DFT results

Compound, Space group, Case, Method, Remark, Result
YHf4Ru5, P4/mmm, "(101) surface, 12.7 Å film", N12, -, density of states within about 0.2 eV of the Fermi energy 0.367 states/eV per atom
tetragonal Ni3Pt2(110) slab, I4/mmm, d_slab = 5.7 Å, HSEsol, "doubtful: the cells may be in different spin or electronic states, so their differences needn't come from the stated change", net magnetization 0.8 μB per atom